Compound; Space group; Method; Remark; Result
hexagonal InGa2; No. 194; r2SCAN; elastically unstable; volumetric mass density 6.69 g/cm^3
cubic Sr6Sn2NS; No. 225; r2SCAN+rVV10; -; "mean Bader atomic volume of strontium 21.7 Å^3; mean Bader atomic volume of tin 66.6 Å^3; mean Bader atomic volume of nitrogen 20.2 Å^3; mean Bader atomic volume of sulfur 31.6 Å^3"